{"compound": "Y2Si2O7 in the amorphous state", "system": "one Kr atom, at one cell's bottleneck, in a ring of 4 Y, 1 Si and 5 O atoms, centred 1.51 Å from the nearest atom of the undisturbed glass, closest contact Kr to O 2.53 Å, at the transition state", "method": "r2SCAN+rVV10", "remark": "a learned potential made the glass; bonds of the glass change; counted from a lower form of the glass; a lower path may be missing", "net Bader charge of the krypton atom [e]": 0.02, "max. atomic displ. (host atoms) [Å]": 2.02, "glass deformation energy E_def [eV]": 3.22}